{"formula": "strontium zinc oxysulfide", "sg": "P6₃mc, hexagonal", "case": "at 300 K", "xc": "r²SCAN", "lattice thermal conductivity along the a axis within a single 100 nm grain [W/(m·K)]": 4.3, "b-axis lattice thermal conductivity of a single 100 nm grain [W/(m·K)]": 4.3, "κL along c in a single 100 nm grain [W/(m·K)]": 2.8}